DFT results

formula	case	theory	remark	log10 of the Arrhenius prefactor of the diffusivity in cm²/s for charge +2 between 100 and 400 °C
V_O in a-Ga-Zn-O (Ga:Zn = 1:5)	model 1 (150 atoms/cell)	HSE06 (relaxed in HSE06) + transition-state theory with r2SCAN prefactors	a learned potential made the glass; not checked against measurements	-1.4